Computed values

r2SCAN on HSE06 geometries predicts that La on Hf's site next to Nb on Hf's site in monoclinic HfO2 (P21/c) (charge +2, spin 1, about C1 symmetry, nucleus: Hf with 7 O at 2.00 to 2.42 Å, 7.44 Å from the atom with the most spin) (remark: the isotropic part lacks core polarization) has an isotropic hyperfine coupling constant of ¹⁷⁷Hf of -10.7 MHz and a ¹⁷⁷Hf anisotropic hyperfine parameter b (A∥ = a + 2b) of 0.53 MHz.